Calculated properties

Task: estimate the GGA-PBEsol result for lithium tantalate (Pnma, No. 62).
Answer: relative energy E_rel (reference: Cmcm structure) -88.74 meV atom⁻¹

Q: What does rigid-ion Morse (force field) give for MgTi2O5 (Pmmn) (remark: doubtful: it relaxed to a cell whose proportions differ from the given one's by over 8%)?
A: The relative energy E_rel (reference: Cmcm structure) is 178.8 meV atom⁻¹.

Task: estimate the PET-OMAD-S (machine-learned potential) result for α-MoO3 (Pnma) (remark: doubtful: it includes the strain energy of another functional's geometry).
Answer: relative energy E_rel (reference: Cmcm structure) -8.84 meV atom⁻¹

Task: estimate the PET-MAD-S 1.6 (machine-learned potential) result for lead selenide (P6₃/mmc, No. 194) (remark: doubtful: it includes the strain energy of another functional's geometry).
Answer: relative energy E_rel (reference: Cmcm structure) -4.70 meV atom⁻¹